An O atom (bonded to 2 In and 1 Ga; 3.04 Å from the defect) at an O vacancy holding two H (charge +2; as one H on metal and a hydroxyl; the missing O was bonded to 4 In; nearest metals In at 2.0 Å, In at 2.2 Å, In at 2.3 Å, In at 2.5 Å and Ga at 3.5 Å) in a-In–Ga–Zn–O with cation ratio In:Ga:Zn = 3:1:2 was studied in r2SCAN (remark: such values missed their lab check; a learned potential made the glass; includes a lasting rearrangement of the glass), where its quadrupole coupling C_Q of ¹⁷O equals 4.45 MHz and its field-gradient asymmetry η equals 0.81. Within LAK on r²SCAN geometries, an O atom (bonded to 2 Ga and 1 Zn at 1.82 to 2.07 Å) in amorphous InGaZnO4 of low density (5.24 g/cm³) (defect-free, quenched sample 4) (remark: such values missed their lab check; a learned potential made the glass) is found to have a quadrupole coupling C_Q of ¹⁷O of 3.23 MHz. Within r2SCAN, an O atom (bonded to 2 In and 2 Zn at 1.88 to 2.41 Å) in a-In–Ga–Zn–O with cation ratio In:Ga:Zn = 1:1:2 (non-defective cell, melt-quench realization 5) (remark: such values missed their lab check; a learned potential made the glass) is found to have a quadrupole coupling C_Q of ¹⁷O of -2.36 MHz and a field-gradient asymmetry η of 0.69. Within r²SCAN with semicore states, an O atom (bonded to 3 In and 1 Zn at 2.00 to 2.39 Å) in amorphous In-Zn oxide (In:Zn = 1:1) (defect-free, quenched sample 1) (remark: such values missed their lab check; a learned potential made the glass) is found to have a quadrupole coupling C_Q of ¹⁷O of 2.35 MHz. Within LAK on r²SCAN geometries, an O atom (bonded to 1 Ga and 3 Zn at 1.89 to 2.09 Å) in a-In–Ga–Zn–O with cation ratio In:Ga:Zn = 4:2:3 (non-defective cell, melt-quench realization 3) (remark: such values missed their lab check; a learned potential made the glass) is found to have a quadrupole coupling C_Q of ¹⁷O of -3.14 MHz. An O atom (bonded to 3 In and 1 Zn; 2.44 Å from the defect) at an O vacancy (charge +2; the missing O was bonded to 3 In and 1 Zn; nearest metals In at 2.4 Å, In at 2.6 Å, Zn at 2.6 Å, In at 2.7 Å and In at 3.3 Å) in a-In–Ga–Zn–O with cation ratio In:Ga:Zn = 4:1:1 was studied in HSE06 on r²SCAN geometries (remark: such values missed their lab check; a learned potential made the glass), where its quadrupole coupling C_Q of ¹⁷O equals 2.39 MHz. An O atom (bonded to 4 In; to 3 In without the defect; 3.86 Å from the defect) at an O vacancy holding two H (charge +2; as one H on metal and a hydroxyl; the missing O was bonded to 2 In and 1 Zn; nearest metals In at 2.0 Å, In at 2.1 Å, Zn at 2.3 Å, In at 3.2 Å and Zn at 3.3 Å) in amorphous In-Ga-Zn oxide (In:Ga:Zn = 5:1:3) was studied in r2SCAN (remark: such values missed their lab check; a learned potential made the glass), where its quadrupole coupling C_Q of ¹⁷O equals 2.04 MHz and its field-gradient asymmetry η equals 0.33. Within LAK on r²SCAN geometries, an O atom (bonded to 1 In, 2 Ga and 1 Zn; 2.95 Å from the defect) at an O vacancy holding two H (charge +2; as one H on metal and a hydroxyl; the missing O was bonded to 2 In and 1 Ga; nearest metals Ga at 1.9 Å, In at 2.1 Å, In at 2.2 Å, Ga at 3.2 Å and Ga at 3.2 Å) in a-In–Ga–Zn–O with cation ratio In:Ga:Zn = 1:3:2 (remark: such values missed their lab check; a learned potential made the glass) is found to have a quadrupole coupling C_Q of ¹⁷O of -1.42 MHz. Within r2SCAN, an O atom (bonded to 1 In, 1 Ga and 1 Zn; 3.06 Å from the defect) at interstitial H (charge -1; as H on metal; nearest metals In at 1.7 Å, Ga at 2.5 Å, Ga at 2.6 Å, Zn at 3.2 Å and Ga at 3.3 Å) in a-In–Ga–Zn–O with cation ratio In:Ga:Zn = 2:2:1 (remark: such values missed their lab check; a learned potential made the glass; usually not the lowest form at this charge; includes a lasting rearrangement of the glass; the sign means little, as η is near 1) is found to have a quadrupole coupling C_Q of ¹⁷O of -3.31 MHz and a field-gradient asymmetry η of 0.95. An O atom (bonded to 3 In and 1 Zn; 3.82 Å from the defect) at an O vacancy (charge +2; the missing O was bonded to 3 In; nearest metals In at 2.2 Å, In at 2.2 Å, In at 2.7 Å, In at 3.4 Å and In at 3.6 Å) in a-In–Ga–Zn–O with cation ratio In:Ga:Zn = 3:1:1 was studied in LAK on r²SCAN geometries (remark: such values missed their lab check; a learned potential made the glass; includes a lasting rearrangement of the glass), where its quadrupole coupling C_Q of ¹⁷O equals 1.50 MHz. An O atom (bonded to 3 In and 1 Ga; 2.75 Å from the defect) at an O vacancy holding one H (charge -1; as H on metal; the missing O was bonded to 3 In and 1 Ga; nearest metals Ga at 1.3 Å, In at 1.7 Å, In at 2.6 Å, In at 2.6 Å and In at 3.7 Å) in In-Ga-O in the amorphous phase (In:Ga at. ratio 3:1) was studied in LAK on r²SCAN geometries (remark: such values missed their lab check; a learned potential made the glass; metals trap two of the electrons, and in HSE06 such forms are almost never as stable as charge +1), where its quadrupole coupling C_Q of ¹⁷O equals 3.18 MHz. An O atom (bonded to 3 Ga; 2.93 Å from the defect) at interstitial H (charge +1; as a hydroxyl; nearest metals Ga at 2.4 Å, Ga at 2.5 Å, Ga at 2.7 Å, Ga at 3.1 Å and Ga at 3.3 Å) in glassy Ga2O3 was studied in HSE06 on r²SCAN geometries (remark: such values missed their lab check; a learned potential made the glass; includes a lasting rearrangement of the glass), where its quadrupole coupling C_Q of ¹⁷O equals 6.04 MHz.